Computed values

According to r²SCAN+rVV10, a B atom (bonded to 3 Cl, and to 3 Cu of the surface) of intact adsorbed BCl3 on bare Cu(111) (coverage 1.14 per nm²) has a bond length B-Cl of 1.87 Å, a shortest bond length B-Cu (to the surface) of 2.31 Å, a longest bond length B-Cu (to the surface) of 2.32 Å and a height above the adsorbate-free surface's top heavy atom of 1.9 Å.